{"compound": "UIr2B2C", "space_group": "I4/mmm", "method": "r²SCAN", "net magnetization [μ_B/atom]": 0.34}
{"compound": "Sr5(PO4)3Cl", "space_group": "P63/m", "method": "r²SCAN+rVV10", "net magnetization [μ_B/atom]": 0.00}
{"compound": "Ti2Mo3S10", "space_group": "Cm, #8", "method": "r²SCAN", "remark": "the magnetic order is undecided", "net magnetization [μ_B/atom]": 0.08}
{"compound": "Zr3V2Si3", "space_group": "P6_3/mcm, #193", "method": "PBEsol", "net magnetization [μ_B/atom]": 0.00}
{"compound": "SrSnO3", "space_group": "R-3", "method": "r²SCAN+rVV10", "net magnetization [μ_B/atom]": 0.00}
{"compound": "LuFe2Si2", "space_group": "I4/mmm, #139", "method": "PBEsol", "remark": "the magnetic order is undecided", "net magnetization [μ_B/atom]": 0.00}
{"compound": "SrGaSi", "space_group": "P-6m2, #187", "method": "r²SCAN", "net magnetization [μ_B/atom]": 0.00}
{"compound": "Ta2Ni3P3", "space_group": "Amm2, #38", "method": "PBEsol", "net magnetization [μ_B/atom]": 0.00}